First-principles data

| formula | symmetry | functional | G$_H$ [GPa] | Hill-averaged Young's modulus [GPa] | Poisson's ratio ν$_H$ in the Hill approximation | Vickers hardness (empirical model) [GPa] | polycrystalline longitudinal elastic wave velocity v$_l$ [km/s] | speed of sound (shear waves, polycrystal) [km/s] |
|---|---|---|---|---|---|---|---|---|
| GaAl4P5 | Imm2 | MACE-MPA-0+D3(BJ) (machine-learned potential) | 43.02 | 112.6 | 0.309 | 6.496 | 7.538 | 3.964 |